Simulation summary

According to r2SCAN, Ru4Co8Nb3Hf (Pm-3m, cubic) has a total magnetic moment per atom of 1.3 Bohr magnetons per atom.

According to r2SCAN, ZnRu3Hf8 (P4/mmm, tetragonal) has a lowest zone-centre optic mode frequency (negative when imaginary) of 37.13 cm⁻¹.

According to r2SCAN, PtS (platinum(II) sulfide) (P42/mmc, tetragonal) (+1.5% biaxial strain in the (001) plane, other dimensions held) has a m_e* of 1.00 m0.

At the SevenNet-l3i5 (machine-learned potential) level, Si4Ge3Sn (Pmm2) shows a mean atomic volume of 23 A^3/atom.